Calculated properties

Task: estimate the r²SCAN result for hexagonal Cu₂La₂GeSi in #187.
Answer: 4s-projected electron count per Ge site in the occupied bands 1.4, barycentre of the filled part of the Ge 4s band referenced to the Fermi energy -8.51 eV, 4p-projected electron count per Ge site in the occupied bands 3.3, barycentre of the filled part of the Ge 4p band referenced to the Fermi energy -2.15 eV, 3p-projected electron count per Si site in the occupied bands 3.3 and barycentre of the filled part of the Si 3p band referenced to the Fermi energy -2.15 eV

Q: What does r²SCAN+SOC give for monoclinic barium orthogermanate in #14?
A: The spin splitting ΔE_VB is 0.00 meV, the k-linear spin-splitting coefficient of the valence band is 0.00 eV Å, the spin splitting Δ_CB is 0.00 meV and the conduction band spin splitting parameter α_c is 0.00 eV Å.